| compound | space group | system | method | theoretical bandgap energy [eV] | expt. |
|---|---|---|---|---|---|
| HfO2 | P-3m1 | +3.6% shear strain between [11-20] and [0001] | HSE06@PBE | 6.27 | unstrained HfO2 (monoclinic, P21/c): band gap = 5.7 eV |